Simulation summary

| compound | case | method | remark | ⁸⁹Y isotropic hyperfine coupling constant [MHz] | ⁸⁹Y dipolar hyperfine coupling constant T (A∥ = A_iso + 2T) [MHz] |
|---|---|---|---|---|---|
| bixbyite yttrium(III) oxide | vacancy-H pair (v_{Y}–H_{i}), charge -1, spin 1/2, on the Y site with 6 O at a mean 2.28 Å, about C1 symmetry, nucleus: Y with 6 O at 2.12 to 2.39 Å, 2.39 Å from the atom with the most spin | r²SCAN on HSE06 geometries | this charge is never the stable one; the isotropic part lacks core polarization | 5.61 | 0.29 |
| quartz-type germanium oxide | Si-Y pair (Si_{Ge}–Y_{Ge}), charge 0, spin 1/2, about C1 symmetry, nucleus: Y with 6 O at 2.04 to 3.06 Å, part of the defect, 2.48 Å from the atom with the most spin | PBEsol on HSE06 geometries | a lower, rearranged state exists; the isotropic part lacks core polarization | 5.61 | 0.10 |